An interstitial hydrogen atom in YMg2Ga4 [C2/c] was studied in r2SCAN, where its binding energy of an extra hydrogen atom to the host lattice equals -0.08 eV, its volume occupied by a single inserted H atom equals 2.3 Å^3 and its total magnetic moment of the cell with one extra H atom relative to the pristine cell equals 0.00 Bohr magnetons. zinc-blende ZnTe was studied in the study of doping limits (r2SCAN+rVV10, against HSE06's band edges), where its n-type Fermi-level limit below E_C equals 0.52 eV, its p-type Fermi-level pinning energy above the valence-band maximum equals -0.62 eV and its min(n-type doping limit below CBM, p-type doping limit above VBM) equals -0.62 eV.